Computed values

magnesium fluoride (101)/strontium metaantimonate (11-20) interface by r2SCAN+rVV10 → interfacial work of separation 0.986 J/m^2, minimum atom–atom distance between film and substrate 2.04 Å, interface dipole 0.852 eV
platinum (111)/indium nitride (0001)A interface by r2SCAN+rVV10 (remark: this method failed a lab check: work of separation) → interfacial work of separation 3.20 J/m^2
I4/mmm RbAgO(110) on P42/mnm SnO2(101) by r2SCAN+rVV10 with HSE06 band edges → VBM of RbAgO relative to SnO2 0.328 eV, CBM of RbAgO relative to SnO2 0.356 eV
Pm-3m ScPt3(100) on Pm-3m SrZrO3(100) by r2SCAN+rVV10 with HSE06 band edges (remark: this method failed a lab check: a barrier's change between two metals on one substrate) → E_c − E_F at the interface 0.724 eV, E_F − E_v at the interface 4.12 eV